When an In atom (bonded to 5 O; 3.30 Å from the defect) at an O vacancy holding two H (charge 0; as two H on metals; the missing O was bonded to 3 Ga; nearest metals Ga at 1.6 Å, Ga at 2.1 Å, Ga at 2.4 Å, In at 3.3 Å and Ga at 3.4 Å) in amorphous In-Ga oxide (In:Ga = 1:1) is calculated with r²SCAN (remark: such values missed their lab check, which had only other elements; a learned potential made the glass; includes a lasting rearrangement of the glass), the C_Q (e²qQ/h) of ¹¹⁵In is -172 MHz and the electric-field-gradient (EFG) asymmetry η is 0.71.
We ran LAK on r²SCAN geometries on an In atom (bonded to 5 O; 2.68 Å from the defect) at interstitial H (charge +1; as a hydroxyl; nearest metals In at 2.6 Å, In at 2.7 Å, In at 2.8 Å, In at 2.9 Å and In at 2.9 Å) in non-crystalline In2O3 (remark: such values missed their lab check, which had only other elements; a learned potential made the glass) and found that its C_Q (e²qQ/h) of ¹¹⁵In is -120 MHz.
We ran LAK on r²SCAN geometries on an In atom (with a share of the trapped electrons; neighbours O at 2.05, 2.18, 2.50 and 2.50 Å; nearest metal In at 2.72 Å; 1.36 Å from the defect) at an O vacancy holding one H (charge -1; as H on metal; the missing O was bonded to 2 In and 2 Zn; nearest metals In at 1.4 Å, In at 2.3 Å, Zn at 2.4 Å, Zn at 3.1 Å and Zn at 3.1 Å) in a-InGaZnO (In:Ga:Zn = 2:1:3) (remark: such values missed their lab check, which had only other elements; a learned potential made the glass; it may ionize in a larger cell; metals trap two of the electrons, and in HSE06 such forms are almost never as stable as charge +1) and found that its C_Q (e²qQ/h) of ¹¹⁵In is -418 MHz and its electric-field-gradient (EFG) asymmetry η is 0.84.
When an In atom (bonded to 6 O at 2.14 to 2.39 Å) in amorphous In-Ga-Zn oxide (In:Ga:Zn = 10:1:1) (defect-free, quenched sample 5) is calculated with HSE06 on r²SCAN geometries (remark: such values missed their lab check, which had only other elements; a learned potential made the glass), the C_Q (e²qQ/h) of ¹¹⁵In is -121 MHz.